| crystal | case | theory | remark | relative activation energy for vacancy hopping vs Ru (barrier difference less binding) [eV] |
|---|---|---|---|---|
| Pd_Ru in a-Ru50Ti50 | arithmetic mean over sites | PBEsol on r²SCAN geometries | the same calculation in r2SCAN missed its lab check; a learned potential made the glass; sites were chosen for an easy hop of the host's atom | -0.33 |
| Sn_Ru in a-Ru70Ta30 | arithmetic mean over sites | RPBE on r²SCAN geometries | the same calculation in r2SCAN missed its lab check; a learned potential made the glass; other atoms move most in some hops; sites were chosen for an easy hop of the host's atom | -0.92 |